Crystal  Symmetry  Theory  Remark  Volume [Å³ per atom]
Nb2MoPt  Immm  PBEsol  -  16.4
Hf5Se  C2/m  r2SCAN+D3(BJ)-ATM  -  20.7
MgCd2Zn2Se5  I-4m2  PET-MAD-S 1.6 (machine-learned potential)  -  25.8
Ag2SbS3  Imm2  HSE06  doubtful: it relaxed to a cell whose proportions differ from the given one's by over 8%  24.9